Simulation summary

## OsPuB2 [Pnma]
r2SCAN results
elastic modulus c44: 163 GPa
elastic modulus c55: 125 GPa
elastic modulus c66: 134 GPa